SrPt2Cd3 (No. 191) was studied in GGA-PBEsol, where its ab-plane ρ × λ equals 15.88 10⁻¹⁶ Ω m², its ρλ along the c-axis equals 8.084 10⁻¹⁶ Ω m², its Poisson's ratio from the Hill-averaged bulk and shear moduli equals 0.328, its longitudinal sound speed in the polycrystalline material equals 3.601 km/s, its transverse sound velocity vt of the polycrystalline aggregate equals 1.822 km/s and its Debye temperature from elastic constants equals 219.0 K.
Ti2Ru (No. 139) was studied in GGA-PBEsol, where its ab-plane ρ × λ equals 6.839 10⁻¹⁶ Ω m² and its ρλ along the c-axis equals 17.89 10⁻¹⁶ Ω m².